Relaxed structures from a DFT study of these cases:
- MoOF4 adsorbed on a full inhibitor layer of aniline (bound by aniline → C6H6N* + ½ H2; 2.7 per nm²) on bare W(110)
- the reaction MoOF4 → MoOF3* + F* at a full inhibitor layer of aniline (bound by aniline → C6H6N* + ½ H2; 2.7 per nm²) on bare W(110)
- the reaction [C6H5N]H* + MoOF4 → [C6H5N]MoOF3* + HF at a full inhibitor layer of aniline (bound by aniline → C6H6N* + ½ H2; 2.7 per nm²) on bare W(110)
- the reaction MoOF4 → MoF4* + O* at a full inhibitor layer of aniline (bound by aniline → C6H6N* + ½ H2; 2.7 per nm²) on bare W(110)
- MoOF4 adsorbed on a full inhibitor layer of aniline (bound by aniline → C6H6N* + ½ H2; 2.7 per nm²), less one molecule per cell, on bare W(110)
- the reaction MoOF4 → MoF4* + O* at a full inhibitor layer of aniline (bound by aniline → C6H6N* + ½ H2; 2.7 per nm²), less one molecule per cell, on bare W(110)

They can include metastable forms and reference structures, such as a clean host or a free molecule. Learned potentials proposed many of the starting structures, and made any amorphous part.

A slab (C24F4H24MoN4OW84), relaxed in r2SCAN+rVV10 with the first 42 atoms held:
142
Lattice="12.9382 0 0 -5.9863 11.47 0 0 0 25" pbc="T T F"
W 3.862 0.273 6
W 11.586 0.819 6
W 6.373 1.365 6
W 1.159 1.912 6
W 8.883 2.458 6
W 3.669 3.004 6
W -1.545 3.55 6
W 6.179 4.096 6
W 0.965 4.643 6
W 8.69 5.189 6
W 3.476 5.735 6
W -1.738 6.281 6
W 5.986 6.827 6
W 0.772 7.374 6
W 8.497 7.92 6
W 3.283 8.466 6
W -1.931 9.012 6
W 5.793 9.558 6
W 0.579 10.104 6
W -4.635 10.651 6
W 3.09 11.197 6
W 0 0 8.235
W 7.724 0.546 8.235
W 2.51 1.092 8.235
W 10.235 1.639 8.235
W 5.021 2.185 8.235
W -0.193 2.731 8.235
W 7.531 3.277 8.235
W 2.317 3.823 8.235
W 10.042 4.37 8.235
W 4.828 4.916 8.235
W -0.386 5.462 8.235
W 7.338 6.008 8.235
W 2.124 6.554 8.235
W -3.09 7.101 8.235
W 4.635 7.647 8.235
W -0.579 8.193 8.235
W 7.145 8.739 8.235
W 1.931 9.285 8.235
W -3.283 9.832 8.235
W 4.441 10.378 8.235
W -0.772 10.924 8.235
W 3.88 0.293 10.44
W -1.531 3.533 10.444
W 0.767 7.4 10.427
W 3.288 8.456 10.442
W 0.588 10.11 10.415
W 3.115 11.188 10.449
W 11.589 0.84 10.469
W 6.36 1.362 10.455
W 1.156 1.92 10.531
W 8.892 2.464 10.494
W 3.653 3.014 10.504
W 6.193 4.082 10.48
W 0.972 4.646 10.489
W 8.684 5.212 10.466
W 3.467 5.74 10.492
W -1.746 6.274 10.455
W 5.984 6.821 10.474
W 8.478 7.898 10.493
W -1.944 9.006 10.455
W 5.797 9.553 10.504
W -4.63 10.656 10.486
W 7.543 3.262 12.619
W -0.423 5.521 12.578
W 2.068 6.571 12.631
W -0.593 8.199 12.566
W -3.283 9.819 12.59
W 4.401 10.401 12.588
W -0.726 10.906 12.641
W 7.786 0.539 12.652
W 2.609 1.057 12.669
W 10.269 1.681 12.734
W -0.158 2.785 12.708
W 10.13 4.411 12.652
W 4.882 4.83 12.686
W 4.625 7.624 12.724
W 7.069 8.753 12.668
W 1.926 9.269 12.668
W 12.801 0.023 12.785
W 5.076 2.145 12.81
W 7.307 6.054 12.812
W -3.05 7.193 12.81
W 2.258 3.916 12.871
O 8.443 4.581 13.867
N 2.525 5.625 14.419
N 1.075 3.068 14.484
C 0.113 9.537 14.512
C -3.751 10.978 14.531
C 3.896 6.015 14.603
C -5.109 10.331 14.562
C 6.224 0.527 14.661
C 1.11 1.664 14.687
N 5.602 1.801 14.743
C 2.317 10.601 14.716
C 7.666 0.442 14.801
C 2.355 0.953 14.802
N -2.998 7.552 14.807
H -0.467 8.659 14.836
C 1.547 9.38 14.793
C -0.577 10.81 14.775
F 10.131 1.538 14.857
C 4.782 4.913 14.905
C 4.323 7.37 14.915
C 5.735 7.632 14.911
H 7.828 9.302 14.932
C -0.139 1.033 14.98
Mo 9.896 3.567 15.037
C 6.163 5.207 15.032
C 6.697 6.523 15.005
H -2.98 10.379 15.018
C 6.697 11.108 15.025
H -0.9 5.9 15.147
H -3.847 7.994 15.137
H 3.34 10.58 15.104
H 0.599 3.569 15.233
H 1.952 5.653 15.26
H 3.633 8.079 15.345
H 8.142 1.212 15.382
H 3.154 1.34 15.428
H 12.009 1.652 15.358
H 6.045 2.417 15.42
H 4.367 4.025 15.367
H 6.818 4.422 15.383
H 6.022 8.568 15.374
H 1.839 8.585 15.471
H 5.833 10.64 15.478
H -1.42 10.846 15.453
H 7.614 6.664 15.569
F 8.231 3.009 15.879
C -1.001 6.655 15.924
C -2.105 7.519 15.877
F -1.454 3.395 16.085
F 9.687 5.133 16.067
H 0.703 5.985 17.032
C -0.113 6.699 16.985
C -2.301 8.39 16.96
H -3.174 9.038 16.964
C -0.285 7.611 18.024
C -1.394 8.447 18.008
H 0.418 7.644 18.847
H -1.56 9.145 18.82

A slab (C24H24N4W84), relaxed in r2SCAN+rVV10 with the first 42 atoms held:
136
Lattice="12.9382 0 0 -5.9863 11.47 0 0 0 25" pbc="T T F"
W 3.862 0.273 6
W 11.586 0.819 6
W 6.373 1.365 6
W 1.159 1.912 6
W 8.883 2.458 6
W 3.669 3.004 6
W -1.545 3.55 6
W 6.179 4.096 6
W 0.965 4.643 6
W 8.69 5.189 6
W 3.476 5.735 6
W -1.738 6.281 6
W 5.986 6.827 6
W 0.772 7.374 6
W 8.497 7.92 6
W 3.283 8.466 6
W -1.931 9.012 6
W 5.793 9.558 6
W 0.579 10.104 6
W -4.635 10.651 6
W 3.09 11.197 6
W 0 0 8.235
W 7.724 0.546 8.235
W 2.51 1.092 8.235
W 10.235 1.639 8.235
W 5.021 2.185 8.235
W -0.193 2.731 8.235
W 7.531 3.277 8.235
W 2.317 3.823 8.235
W 10.042 4.37 8.235
W 4.828 4.916 8.235
W -0.386 5.462 8.235
W 7.338 6.008 8.235
W 2.124 6.554 8.235
W -3.09 7.101 8.235
W 4.635 7.647 8.235
W -0.579 8.193 8.235
W 7.145 8.739 8.235
W 1.931 9.285 8.235
W -3.283 9.832 8.235
W 4.441 10.378 8.235
W -0.772 10.924 8.235
W 3.871 0.235 10.436
W 6.363 1.375 10.424
W 6.202 4.106 10.435
W 8.685 5.191 10.43
W -1.932 9.003 10.449
W 11.581 0.827 10.485
W 1.144 1.914 10.496
W 8.893 2.456 10.5
W 3.664 3.007 10.485
W -1.558 3.544 10.455
W 0.971 4.645 10.496
W 3.457 5.752 10.496
W -1.748 6.272 10.473
W 5.993 6.824 10.463
W 0.763 7.395 10.457
W 8.496 7.916 10.495
W 3.273 8.467 10.473
W 5.809 9.55 10.519
W 0.584 10.115 10.484
W -4.634 10.645 10.475
W 3.109 11.188 10.481
W 7.682 0.581 12.638
W 2.626 1.081 12.618
W 5.014 2.161 12.552
W -0.145 2.746 12.647
W 7.553 3.294 12.616
W 4.87 4.837 12.63
W -0.425 5.483 12.627
W -3.101 7.102 12.618
W -0.584 8.182 12.609
W 4.426 10.388 12.63
W -0.778 10.893 12.595
W 10.269 1.698 12.745
W 10.036 4.36 12.66
W 7.37 5.995 12.697
W 2.08 6.559 12.696
W 4.639 7.584 12.741
W 7.084 8.774 12.716
W 1.923 9.255 12.733
W -3.29 9.791 12.717
W 2.276 3.875 12.843
W -5.958 11.466 12.769
N 7.235 2.137 14.441
N 1.078 2.781 14.409
N 2.717 5.501 14.425
C 8.957 0.386 14.482
N 10.18 3.332 14.524
C 3.101 10.358 14.502
C 1.397 1.388 14.606
C 4.113 5.876 14.579
H -1.378 5.622 14.72
C -2.816 11.121 14.74
C 2.802 1.067 14.786
H 6.309 2.327 14.84
C 5.038 4.778 14.829
C 5.956 7.521 14.771
H 4.144 10.021 14.759
C 0.377 0.401 14.929
C 7.598 0.851 14.853
H 9.808 0.932 14.927
C 6.457 5.103 14.887
C 6.938 6.437 14.911
C 4.524 7.252 14.874
C -3.797 10.083 14.915
C -5.207 10.489 14.916
H 9.314 3.046 14.973
C 2.048 9.541 15.093
H -1.802 10.89 15.066
H 3.433 1.775 15.315
H 0.794 3.269 15.257
H 7.119 4.343 15.281
H 2.193 5.44 15.296
H 6.236 8.443 15.262
H 4.665 3.924 15.389
H 7.856 6.642 15.449
H 2.29 8.532 15.394
H 12.422 0.707 15.459
C -1.82 3.666 15.529
C -1.079 4.857 15.458
H 3.923 7.873 15.527
H -3.525 9.215 15.505
H 7.062 9.832 15.452
C 6.719 0.041 15.632
C 0.955 10.163 15.753
H 5.854 0.515 16.087
H 0.266 9.542 16.315
C -0.151 5.183 16.445
H 0.37 6.134 16.377
C 11.309 2.84 16.643
H 10.721 1.932 16.734
C 0.061 4.328 17.521
C -0.695 3.162 17.62
H 0.783 4.579 18.289
H -0.557 2.497 18.464

A slab (C24F4H24MoN4OW84), relaxed in r2SCAN+rVV10 with the first 42 atoms held:
142
Lattice="12.9382 0 0 -5.9863 11.47 0 0 0 25" pbc="T T F"
W 3.862 0.273 6
W 11.586 0.819 6
W 6.373 1.365 6
W 1.159 1.912 6
W 8.883 2.458 6
W 3.669 3.004 6
W -1.545 3.55 6
W 6.179 4.096 6
W 0.965 4.643 6
W 8.69 5.189 6
W 3.476 5.735 6
W -1.738 6.281 6
W 5.986 6.827 6
W 0.772 7.374 6
W 8.497 7.92 6
W 3.283 8.466 6
W -1.931 9.012 6
W 5.793 9.558 6
W 0.579 10.104 6
W -4.635 10.651 6
W 3.09 11.197 6
W 0 0 8.235
W 7.724 0.546 8.235
W 2.51 1.092 8.235
W 10.235 1.639 8.235
W 5.021 2.185 8.235
W -0.193 2.731 8.235
W 7.531 3.277 8.235
W 2.317 3.823 8.235
W 10.042 4.37 8.235
W 4.828 4.916 8.235
W -0.386 5.462 8.235
W 7.338 6.008 8.235
W 2.124 6.554 8.235
W -3.09 7.101 8.235
W 4.635 7.647 8.235
W -0.579 8.193 8.235
W 7.145 8.739 8.235
W 1.931 9.285 8.235
W -3.283 9.832 8.235
W 4.441 10.378 8.235
W -0.772 10.924 8.235
W 6.212 4.096 10.434
W 5.991 6.803 10.441
W 3.845 0.254 10.472
W 11.581 0.835 10.462
W 6.352 1.358 10.451
W 1.165 1.928 10.495
W 8.896 2.468 10.496
W 3.671 3.013 10.485
W -1.543 3.544 10.453
W 0.974 4.642 10.493
W 8.708 5.197 10.456
W 3.465 5.748 10.49
W -1.745 6.276 10.5
W 0.772 7.397 10.455
W 8.496 7.921 10.491
W 3.272 8.468 10.466
W -1.93 9.013 10.467
W 5.792 9.536 10.473
W 0.567 10.104 10.507
W -4.681 10.671 10.452
W 3.084 11.181 10.463
W 7.651 0.561 12.644
W 2.568 1.153 12.628
W 10.285 1.644 12.628
W 4.989 2.146 12.559
W 7.597 3.297 12.633
W 4.885 4.829 12.634
W -0.42 5.476 12.603
W 7.052 8.687 12.634
W -3.351 9.864 12.647
W 4.454 10.357 12.588
W -0.155 2.704 12.668
W 7.36 5.992 12.677
W 2.105 6.568 12.665
W -3.068 7.113 12.726
W 4.653 7.573 12.731
W -0.515 8.18 12.695
W 1.975 9.283 12.738
W -5.968 11.463 12.69
W 2.284 3.89 12.835
W 10.059 4.326 12.806
W -0.84 10.878 12.771
O -5.032 10.043 13.87
C 9.101 0.497 14.372
N 7.296 2.157 14.413
N 0.994 3.12 14.441
N 2.756 5.541 14.404
C 3.262 10.471 14.467
C 4.152 5.911 14.565
H 4.35 10.162 14.643
H 9.995 1.104 14.714
H -0.988 6.085 14.659
Mo -2.144 9.008 14.701
C 5.064 4.798 14.825
C 6.004 7.547 14.782
F -0.312 8.213 14.837
C 7.802 0.961 14.914
H 6.385 2.307 14.86
N 10.061 4.24 14.851
C 6.48 5.122 14.893
C 6.969 6.45 14.901
F -3.114 7.218 14.859
C 4.577 7.28 14.877
F -1.023 10.756 14.858
H 0.592 3.851 15.03
C 1.168 1.939 15.222
H 3.315 1.983 15.188
H 6.327 8.496 15.21
C 2.301 9.702 15.224
H 9.254 3.79 15.271
H 7.138 4.363 15.293
H 2.242 5.437 15.278
H 4.683 3.966 15.411
H 7.919 6.648 15.379
H 2.48 8.652 15.398
C 2.437 1.436 15.523
C -0.878 5.414 15.524
H 3.97 7.915 15.506
H 12.004 1.748 15.585
C 0.039 1.314 15.782
C -1.912 4.498 15.788
C 7.155 0.239 15.942
C 1.393 10.363 16.072
C 2.564 0.317 16.349
H 0.794 6.504 16.28
H 6.361 0.723 16.501
C 0.084 5.709 16.485
C 0.179 0.211 16.604
F -2.507 9.091 16.607
H -2.439 11.415 16.597
H 0.799 9.781 16.765
C -4.541 11.168 16.881
H 6.248 11.217 17.031
C -1.926 3.879 17.054
H 10.218 3.174 17.285
H -4.417 10.296 17.509
C 0.082 5.056 17.71
C -0.937 4.141 17.985
H 0.831 5.283 18.458
H -0.962 3.635 18.943

A slab (C24F4H24MoN4OW84, net moment 0.7 μB), relaxed in r2SCAN+rVV10 with the first 42 atoms held:
142
Lattice="12.9382 0 0 -5.9863 11.47 0 0 0 25" pbc="T T F"
W 3.862 0.273 6
W 11.586 0.819 6
W 6.373 1.365 6
W 1.159 1.912 6
W 8.883 2.458 6
W 3.669 3.004 6
W -1.545 3.55 6
W 6.179 4.096 6
W 0.965 4.643 6
W 8.69 5.189 6
W 3.476 5.735 6
W -1.738 6.281 6
W 5.986 6.827 6
W 0.772 7.374 6
W 8.497 7.92 6
W 3.283 8.466 6
W -1.931 9.012 6
W 5.793 9.558 6
W 0.579 10.104 6
W -4.635 10.651 6
W 3.09 11.197 6
W 0 0 8.235
W 7.724 0.546 8.235
W 2.51 1.092 8.235
W 10.235 1.639 8.235
W 5.021 2.185 8.235
W -0.193 2.731 8.235
W 7.531 3.277 8.235
W 2.317 3.823 8.235
W 10.042 4.37 8.235
W 4.828 4.916 8.235
W -0.386 5.462 8.235
W 7.338 6.008 8.235
W 2.124 6.554 8.235
W -3.09 7.101 8.235
W 4.635 7.647 8.235
W -0.579 8.193 8.235
W 7.145 8.739 8.235
W 1.931 9.285 8.235
W -3.283 9.832 8.235
W 4.441 10.378 8.235
W -0.772 10.924 8.235
W 6.211 4.098 10.434
W 5.992 6.803 10.442
W 0.77 7.399 10.45
W -4.674 10.666 10.442
W 3.846 0.251 10.479
W 11.579 0.841 10.457
W 6.351 1.359 10.453
W 1.167 1.93 10.492
W 8.896 2.469 10.497
W 3.674 3.016 10.481
W -1.54 3.542 10.457
W 0.974 4.642 10.494
W 8.71 5.198 10.458
W 3.465 5.75 10.488
W -1.747 6.276 10.503
W 8.497 7.92 10.494
W 3.271 8.468 10.463
W -1.933 9.013 10.48
W 5.79 9.534 10.466
W 0.564 10.11 10.512
W 3.083 11.182 10.464
W 7.645 0.565 12.649
W 2.569 1.142 12.608
W 10.295 1.641 12.634
W 4.983 2.149 12.558
W 7.597 3.296 12.631
W 4.885 4.836 12.637
W -0.418 5.471 12.59
W 7.05 8.692 12.629
W 4.448 10.358 12.581
W -0.142 2.689 12.693
W 7.363 5.992 12.681
W 2.105 6.572 12.661
W -3.072 7.092 12.734
W 4.653 7.574 12.728
W -0.506 8.187 12.69
W 1.97 9.285 12.745
W -3.342 9.841 12.68
W -5.967 11.468 12.655
W 2.29 3.893 12.832
W 10.066 4.328 12.811
W -0.837 10.896 12.788
O -5.096 10.095 13.841
C 9.111 0.488 14.369
N 7.311 2.156 14.417
N 2.765 5.56 14.406
N 1.01 3.162 14.451
C 3.267 10.459 14.461
C 4.162 5.929 14.565
H 10.006 1.089 14.721
H -0.908 6.019 14.709
H 4.347 10.146 14.653
C 5.071 4.815 14.831
C 6.023 7.559 14.775
F -0.415 8.179 14.799
Mo -2.22 9.06 14.778
C 7.81 0.953 14.908
H 6.396 2.3 14.86
N 10.043 4.262 14.855
C 6.488 5.134 14.906
C 6.982 6.458 14.906
F -3.027 7.173 14.862
C 4.593 7.299 14.873
F -1.093 10.777 14.922
H 0.592 3.938 14.97
H 3.401 2.169 15.192
H 9.203 3.851 15.249
H 6.356 8.507 15.197
C 2.288 9.687 15.199
H 7.139 4.37 15.308
H 2.259 5.439 15.282
C 1.267 2.121 15.401
H 4.685 3.987 15.419
H 7.936 6.662 15.377
H 2.479 8.642 15.39
H 3.993 7.936 15.506
C -0.893 5.39 15.608
C 2.564 1.715 15.717
H -0.812 1.888 15.849
C -1.977 4.524 15.837
C 7.161 0.229 15.936
C 0.192 1.567 16.104
F -3.557 9.443 16.063
C 1.389 10.352 16.056
H 0.795 6.418 16.42
H 6.38 0.721 16.506
C 0.027 5.674 16.611
C 2.779 0.787 16.733
H 0.805 9.77 16.758
H 3.789 0.467 16.956
C 0.415 0.659 17.124
C 10.84 3.964 17.124
H 10.001 3.305 17.331
C 1.711 0.271 17.449
H 12.51 0.247 17.668
C -0.081 5.073 17.859
C -1.16 4.224 18.107
H -4.102 11.013 18.23
H 0.639 5.288 18.638
H -1.268 3.76 19.08

A slab (C24F4H24MoN4OW84), relaxed in r2SCAN+rVV10 with the first 42 atoms held:
142
Lattice="12.9382 0 0 -5.9863 11.47 0 0 0 25" pbc="T T F"
W 3.862 0.273 6
W 11.586 0.819 6
W 6.373 1.365 6
W 1.159 1.912 6
W 8.883 2.458 6
W 3.669 3.004 6
W -1.545 3.55 6
W 6.179 4.096 6
W 0.965 4.643 6
W 8.69 5.189 6
W 3.476 5.735 6
W -1.738 6.281 6
W 5.986 6.827 6
W 0.772 7.374 6
W 8.497 7.92 6
W 3.283 8.466 6
W -1.931 9.012 6
W 5.793 9.558 6
W 0.579 10.104 6
W -4.635 10.651 6
W 3.09 11.197 6
W 0 0 8.235
W 7.724 0.546 8.235
W 2.51 1.092 8.235
W 10.235 1.639 8.235
W 5.021 2.185 8.235
W -0.193 2.731 8.235
W 7.531 3.277 8.235
W 2.317 3.823 8.235
W 10.042 4.37 8.235
W 4.828 4.916 8.235
W -0.386 5.462 8.235
W 7.338 6.008 8.235
W 2.124 6.554 8.235
W -3.09 7.101 8.235
W 4.635 7.647 8.235
W -0.579 8.193 8.235
W 7.145 8.739 8.235
W 1.931 9.285 8.235
W -3.283 9.832 8.235
W 4.441 10.378 8.235
W -0.772 10.924 8.235
W 3.869 0.265 10.447
W -1.54 3.54 10.438
W 8.653 5.226 10.424
W 3.284 8.446 10.439
W 0.59 10.097 10.431
W 11.588 0.819 10.46
W 6.356 1.368 10.457
W 1.162 1.936 10.475
W 8.892 2.475 10.493
W 3.657 3.019 10.47
W 6.203 4.089 10.476
W 0.965 4.643 10.495
W 3.465 5.741 10.497
W -1.74 6.3 10.453
W 5.992 6.827 10.508
W 0.756 7.374 10.452
W 8.48 7.92 10.511
W -1.93 9.01 10.475
W 5.791 9.538 10.5
W -4.628 10.634 10.469
W 3.125 11.185 10.459
W 9.997 4.485 12.486
W 0.008 0.062 12.605
W 7.777 0.536 12.568
W 2.593 1.108 12.619
W 2.06 6.529 12.641
W -0.578 8.208 12.621
W 1.954 9.253 12.645
W 4.389 10.348 12.631
W 5.035 2.157 12.662
W -0.196 2.756 12.652
W 7.525 3.19 12.73
W 4.87 4.83 12.655
W -0.448 5.493 12.686
W -3.353 9.836 12.692
W -0.726 10.917 12.676
W 10.316 1.694 12.811
W 2.257 3.836 12.848
W 7.334 6.016 12.818
W -3.021 7.202 12.838
W 4.623 7.655 12.758
W 7.106 8.759 12.763
O 8.6 4.447 13.989
F 10.43 0.124 14.299
N 6.258 2.061 14.388
N 1.076 2.751 14.395
N 2.458 5.502 14.43
C 6.53 0.645 14.557
C 1.192 1.32 14.574
F -0.748 4.833 14.635
C 3.824 5.898 14.639
C -0.205 9.763 14.726
C 7.89 0.256 14.786
C -0.005 0.565 14.82
C 2.466 0.706 14.824
Mo 10.369 3.464 14.755
C -4.693 9.909 14.754
C 6.978 10.625 14.824
C -3.46 10.705 14.805
C -0.529 11.178 14.815
C 4.738 4.812 14.852
C 6.135 5.121 14.873
N -3.053 7.198 14.86
C 4.239 7.255 14.937
C 5.649 7.547 14.936
C 1.191 9.331 14.878
C 2.2 10.314 14.9
C 6.646 6.462 14.958
H 8.906 7.323 15.09
H 8.546 0.982 15.242
H 12.081 1.09 15.21
H 0.658 3.219 15.203
H 6.81 4.355 15.226
H -0.387 7.02 15.235
H -0.952 9.103 15.161
H 6.108 10.149 15.247
H 6.171 2.556 15.275
H 4.364 3.899 15.301
H 1.862 5.504 15.256
H 3.163 10.051 15.317
H 4.62 0.055 15.394
H 3.189 1.284 15.389
H 3.533 7.948 15.375
H 1.376 8.388 15.378
H -4.629 9.005 15.354
H -2.689 10.236 15.406
H 5.933 8.444 15.467
H 7.462 6.572 15.668
F 9.016 2.769 15.923
F -1.283 2.886 16.059
C -0.969 6.984 16.149
C -2.367 7.053 16.061
H 8.762 7.066 17.238
C -3.092 7.001 17.267
H 0.748 6.805 17.409
C -0.336 6.852 17.373
C -2.454 6.862 18.488
C -1.068 6.786 18.554
H -3.046 6.816 19.395
H -0.567 6.682 19.508

A slab (C24F4H24MoN4OW84), relaxed in r2SCAN+rVV10 with the first 42 atoms held:
142
Lattice="12.9382 0 0 -5.9863 11.47 0 0 0 25" pbc="T T F"
W 3.862 0.273 6
W 11.586 0.819 6
W 6.373 1.365 6
W 1.159 1.912 6
W 8.883 2.458 6
W 3.669 3.004 6
W -1.545 3.55 6
W 6.179 4.096 6
W 0.965 4.643 6
W 8.69 5.189 6
W 3.476 5.735 6
W -1.738 6.281 6
W 5.986 6.827 6
W 0.772 7.374 6
W 8.497 7.92 6
W 3.283 8.466 6
W -1.931 9.012 6
W 5.793 9.558 6
W 0.579 10.104 6
W -4.635 10.651 6
W 3.09 11.197 6
W 0 0 8.235
W 7.724 0.546 8.235
W 2.51 1.092 8.235
W 10.235 1.639 8.235
W 5.021 2.185 8.235
W -0.193 2.731 8.235
W 7.531 3.277 8.235
W 2.317 3.823 8.235
W 10.042 4.37 8.235
W 4.828 4.916 8.235
W -0.386 5.462 8.235
W 7.338 6.008 8.235
W 2.124 6.554 8.235
W -3.09 7.101 8.235
W 4.635 7.647 8.235
W -0.579 8.193 8.235
W 7.145 8.739 8.235
W 1.931 9.285 8.235
W -3.283 9.832 8.235
W 4.441 10.378 8.235
W -0.772 10.924 8.235
W 3.868 0.265 10.448
W -1.543 3.542 10.44
W 8.653 5.226 10.429
W 3.283 8.445 10.436
W 0.589 10.097 10.432
W 11.588 0.819 10.457
W 6.355 1.367 10.459
W 1.16 1.937 10.473
W 8.892 2.475 10.495
W 3.659 3.02 10.466
W 6.204 4.088 10.476
W 0.963 4.643 10.493
W 3.465 5.738 10.497
W -1.741 6.301 10.454
W 5.992 6.826 10.509
W 0.757 7.373 10.453
W 8.479 7.922 10.514
W -1.93 9.011 10.478
W 5.791 9.538 10.5
W -4.629 10.632 10.467
W 3.124 11.186 10.459
W 9.995 4.485 12.496
W 0.01 0.054 12.603
W 7.773 0.533 12.574
W 2.589 1.112 12.603
W 2.065 6.521 12.643
W -0.579 8.206 12.625
W 1.952 9.253 12.639
W 4.388 10.347 12.629
W 5.037 2.159 12.662
W -0.194 2.753 12.656
W 7.531 3.187 12.728
W 4.871 4.831 12.658
W -0.438 5.494 12.679
W 4.612 7.666 12.744
W -3.351 9.836 12.695
W -0.731 10.915 12.68
W 10.317 1.688 12.81
W 2.264 3.817 12.843
W 7.317 6.02 12.814
W -3.022 7.194 12.837
W 7.108 8.753 12.771
O 8.602 4.426 14.001
F 10.429 0.11 14.302
N 6.261 2.057 14.389
N 1.099 2.702 14.388
N 2.432 5.452 14.426
C 6.527 0.639 14.557
C 1.208 1.269 14.567
F -0.699 4.759 14.597
C 3.786 5.869 14.648
C -0.22 9.759 14.726
C 7.885 0.242 14.786
C 0.005 0.523 14.804
C 2.472 0.64 14.819
Mo 10.368 3.436 14.761
C -4.69 9.857 14.767
C -3.459 10.642 14.84
C 6.982 10.579 14.806
C -0.537 11.176 14.817
C 4.735 4.816 14.854
C 6.126 5.173 14.86
N -3.071 7.074 14.85
C 4.159 7.238 14.929
C 5.55 7.581 14.945
C 1.175 9.318 14.874
C 2.188 10.298 14.898
C 6.59 6.536 14.955
H 8.885 7.141 15.092
H 8.544 0.962 15.247
H 12.097 1.051 15.207
H 0.702 3.17 15.206
H 6.82 4.427 15.223
H 1.819 5.464 15.24
H -0.976 9.11 15.16
H 6.108 10.116 15.234
H 3.215 1.228 15.344
H 6.195 2.558 15.275
H 4.395 3.89 15.303
H 3.424 7.913 15.345
H -4.636 8.934 15.337
H 3.15 10.031 15.315
H 4.618 0.05 15.405
H -0.445 7.272 15.394
H 1.358 8.376 15.377
H -2.692 10.177 15.448
H 5.795 8.482 15.485
H 7.374 6.691 15.694
F 9.01 2.737 15.926
C -2.393 6.603 15.977
F -1.283 2.843 16.055
C -1.024 6.804 16.18
H 8.787 5.673 16.815
C 9.842 5.883 16.96
C -0.394 6.341 17.323
H 0.668 6.525 17.457
C -2.457 5.406 18.096
C -1.103 5.642 18.294
H 9.914 4.833 18.819
H -0.606 5.274 19.182

A slab (C24F4H24MoN4OW84), relaxed in r2SCAN+rVV10 with the first 42 atoms held:
142
Lattice="12.9382 0 0 -5.9863 11.47 0 0 0 25" pbc="T T F"
W 3.862 0.273 6
W 11.586 0.819 6
W 6.373 1.365 6
W 1.159 1.912 6
W 8.883 2.458 6
W 3.669 3.004 6
W -1.545 3.55 6
W 6.179 4.096 6
W 0.965 4.643 6
W 8.69 5.189 6
W 3.476 5.735 6
W -1.738 6.281 6
W 5.986 6.827 6
W 0.772 7.374 6
W 8.497 7.92 6
W 3.283 8.466 6
W -1.931 9.012 6
W 5.793 9.558 6
W 0.579 10.104 6
W -4.635 10.651 6
W 3.09 11.197 6
W 0 0 8.235
W 7.724 0.546 8.235
W 2.51 1.092 8.235
W 10.235 1.639 8.235
W 5.021 2.185 8.235
W -0.193 2.731 8.235
W 7.531 3.277 8.235
W 2.317 3.823 8.235
W 10.042 4.37 8.235
W 4.828 4.916 8.235
W -0.386 5.462 8.235
W 7.338 6.008 8.235
W 2.124 6.554 8.235
W -3.09 7.101 8.235
W 4.635 7.647 8.235
W -0.579 8.193 8.235
W 7.145 8.739 8.235
W 1.931 9.285 8.235
W -3.283 9.832 8.235
W 4.441 10.378 8.235
W -0.772 10.924 8.235
W 3.879 0.268 10.444
W 0.753 7.386 10.446
W 3.28 8.446 10.446
W 3.122 11.169 10.416
W 11.597 0.836 10.456
W 6.363 1.374 10.459
W 1.156 1.915 10.52
W 8.895 2.47 10.477
W 3.649 3.007 10.487
W -1.545 3.569 10.473
W 6.207 4.091 10.473
W 0.967 4.649 10.497
W 8.684 5.181 10.464
W 3.46 5.743 10.474
W -1.743 6.285 10.501
W 5.986 6.818 10.469
W 8.471 7.931 10.464
W -1.917 9.024 10.482
W 5.802 9.552 10.509
W 0.591 10.098 10.452
W -4.631 10.661 10.492
W 7.869 0.529 12.576
W 10.291 1.671 12.609
W -0.179 2.736 12.631
W 4.827 4.874 12.638
W 2.012 6.568 12.638
W -3.184 7.081 12.602
W 4.423 10.417 12.572
W 2.668 1.023 12.721
W 5.062 2.191 12.662
W 7.564 3.304 12.703
W 10.043 4.322 12.73
W -0.49 5.516 12.722
W 7.316 6.017 12.732
W 4.588 7.632 12.699
W -0.586 8.242 12.732
W 7.1 8.727 12.675
W 1.897 9.255 12.669
W -3.235 9.851 12.657
W -0.647 10.999 12.69
W 12.865 0.001 12.81
W 2.285 3.901 12.791
O -2.27 8.372 13.91
N 1.095 2.981 14.329
N 6.377 2.273 14.352
N 2.546 5.556 14.392
N -1.635 4.827 14.496
H 8.685 4.981 14.507
C 6.688 0.877 14.553
C 1.143 1.579 14.577
C 3.9 6.014 14.569
C 8.088 0.523 14.729
C -4.899 10.266 14.658
C 2.429 10.56 14.681
C -3.565 10.971 14.656
C 2.432 0.963 14.843
C 4.868 4.963 14.823
C 6.251 5.364 14.934
C 6.642 6.732 14.943
C 4.223 7.39 14.897
C 5.604 7.753 14.897
C 1.414 9.558 14.876
C 0.021 10.01 14.886
C -0.339 11.389 14.882
C -0.072 0.926 14.982
H 8.095 9.24 15.034
H 3.444 10.323 15.026
H 0.771 3.507 15.141
Mo -2.194 6.677 15.129
C 6.868 11.004 15.077
H 6.128 2.768 15.208
H 9.617 2.925 15.238
H 1.982 5.56 15.239
H -2.797 10.444 15.219
H 8.743 1.194 15.267
H 12.03 1.508 15.33
H 3.472 8.038 15.323
H 5.848 8.704 15.349
H 4.76 0.256 15.399
H 4.513 4.092 15.366
H 6.918 4.667 15.417
H -0.682 9.337 15.35
F 8.949 5.325 15.456
H 7.558 6.989 15.455
H 1.624 8.676 15.468
H 6.028 10.506 15.539
H 3.076 1.427 15.584
C -1.491 3.95 15.603
F -0.465 7.364 15.607
C 10.47 2.997 15.905
F -3.518 7.827 15.932
H 0.229 4.96 16.39
C -0.445 4.119 16.523
F -2.135 6.002 16.916
C 10.554 2.217 17.054
H 9.769 1.501 17.275
C -0.341 3.317 17.651
C 11.631 2.355 17.921
H 0.479 3.474 18.342
H 11.701 1.743 18.812
